According to r²SCAN, Rh [Fm-3m] (in biaxial tension in (111), equal strains in the plane, free along its normal) (remark: not checked against measurements; run without spin, though a magnetic state lies lower at the highest stress; in r2SCAN an instability sets in before the peak) has a first-peak true stress of the perfect crystal in biaxial tension of 33.5 GPa, a biaxial ε_eng at σ_peak of 14 % and an ideal strength normalized by the biaxial modulus of 0.055.